We ran rMS-RPBEl on a (110) slab of AlInPd2 (approximately 9 Å thick) and found that its work function is 4.5 eV.
We ran r2SCAN on a (10-10) slab of Pd3Ti3Ge2Si in P-62m (22.6 Å thin film) and found that its work function is 3.7 eV.
When a (11-20) slab of Sc2NS in P6_3/mmc (5.0 Å thin film) is calculated with optPBE-vdW, the work function is 3.1 eV.
We ran PBEsol on a (110) slab of Pd4MoNb in Pmmm (9.0 Å thin film) and found that its work function is 4.9 eV.
When a (11-20) slab of PtLa2Ba in R-3m (6.3 Å thin film) is calculated with optB88-vdW, the work function is 1.7 eV.
When a (110) slab of Al4ScY3 in P4/mmm (7.4 Å thin film) is calculated with PBEsol, the work function is 3.7 eV.
We ran BEEF-vdW on a (100) slab of GaZn3Ba in I4mm (6.7 Å thin film) and found that its work function is 3.4 eV.
When a (11-20) slab of ZnCuPt2 in R-3m (6.9 Å thin film) is calculated with HSE06, the work function is 4.6 eV.